DFT results

- Co4AlIn2Ge (space group Pmmm): PBEsol formation energy referenced to the Pmmm phases of Co4Al3Ge and Co4In3Ge 81.95 meV per atom, Poisson's ratio (Hill) 0.305, longitudinal acoustic velocity (polycrystalline average) 5.405 km/s, polycrystalline transverse sound velocity 2.862 km/s, ΘD (elastic) 403.2 K
- Co4Al2InGe (space group Pmmm): PBEsol formation energy referenced to the Pmmm phases of Co4Al3Ge and Co4In3Ge 34.95 meV per atom, Poisson's ratio (Hill) 0.295, longitudinal acoustic velocity (polycrystalline average) 6.019 km/s, polycrystalline transverse sound velocity 3.247 km/s, ΘD (elastic) 467.9 K